orthorhombic CaTiO3 (space group Pnma) by G₀W₀@r²SCAN → fast impact ionisation onset E<sub>onset</sub> for holes (G₀W₀) 16.5 eV, electron lifetime τ(E<sub>c</sub> + 15 eV) from G_0W_0 1.01 fs, one-shot GW band gap adopted for the impact-ionization rate calculation 4.28 eV; vs experimental value: band gap = 3.46 eV (orthorhombic perovskite)